Computed values

compound, symmetry, case, method, remark, surface energy [J m⁻²]
orthorhombic PdPtSn8 (100), C222, 12.9 Å thick film, DFT-r2SCAN, doubtful: it includes the strain energy of another functional's geometry, 0.7
alpha-Bi2Pd (001), C2/m, 22.4 Å thick film, DFT-PBE, -, 0.4
orthorhombic iron monoboride (FeB), Pnma, "(001) slab, 5.9 Å thick film", DFT-PBEsol, -, 3.3
monoclinic Cd2Hg3Se2Te3 (010), Cm, 4.6 Å thick film, DFT-PBE, -, 0.1